Crystal & Space group & Case & Functional & Remark & Result \\
\hline
TiRu3P2 & Pmc21 & neutral Ru-on-P antisite (next to 8 Ru and 1 Ti), 24-atom cell, from the pure elements & vdW-DF3-opt1 & doubtful: it includes the strain energy of another functional's geometry & formation energy E_f 3.4 eV \\
MoW2Al3O12 & C2/m & - & GGA-PBEsol & doubtful: the cell and its end members may not have kept one structure & ΔH_mix relative to WAlO4 (Cmmm) and MoAlO4 (Cmmm) -21.72 meV atom⁻¹ \\
Ba6 Ni1 Sr8 & R-3, #148 & - & r²SCAN & - & V/N 57 A^3/atom \\
Bi1 Fe2 O8 Sb1 & Immm, #71 & - & DFT-LDA & not the ground state & DOS near EF (about ±0.4 eV) 0.445 states/eV per atom; DOS spin polarization near EF -21.98 %; maximum local spin moment 3.667 μB \\